[rev-vdW-DF2] orthorhombic NbSiCSn in Pmm2: computed VBM–CBM gap = 0.0 eV
[PBE] GaAl2BN4 in Pm, at 3 GPa: longest N bond length in the first coordination shell = 1.996 angstrom, relative volume change = -1.398 %
[r²SCAN] orthorhombic GaSb3SeTe5 in Imm2, ε_[010] = +2%, uniaxial: density of states N(E) averaged over approximately EF ± 0.2 eV = 0.445 states/eV per atom
[SevenNet-l3i5 (machine-learned potential)] Na3CaLaSe4 in P-43m: lowest Γ-point phonon frequency excluding acoustic modes (imaginary reported as negative) = 52.41 cm⁻¹
[LDA] tetragonal ScSi2TaO8 in I-4m2: lattice parameter a = 6.440 angstrom, lattice parameter c = 5.884 angstrom, ρ = 5.581 g cm⁻³, mean nearest-neighbor separation = 1.694 angstrom
[PBEsol] monoclinic InBPAs in Pm: lattice parameter a = 6.723 angstrom, length of lattice vector b = 3.641 angstrom, lattice parameter c = 6.729 angstrom, ρ = 5.123 g cm⁻³, mean nearest-neighbor separation = 2.192 angstrom
[LDA] cubic ordered Ga0.75Al0.25N in P-43m, biaxial ε∥ = +2%, (110) plane: volume = 11 Å³ per atom
[PBE+SOC] HfSe2, sheet, +1% biaxial strain in its plane: electron affinity χ = 4.9 eV
[WC] GaBNSb in P3m1: formation energy from the elements = 0.1 eV per atom
[r²SCAN+rVV10] orthorhombic PbZnO2 in Pmma, lattice parameters set to SnZnO2 values: computed VBM–CBM gap = 0.7 eV
[PET-OMat-S (machine-learned potential)] Mn2PtPd5 in P4/mmm: volume = 15 Å³ per atom
[PBE] tetragonal lutetium orthotantalate in P-4m2, pressure: 4.5 GPa (remark: doubtful): reciprocal of the direction-averaged inverse hole effective mass = 1.421 m_e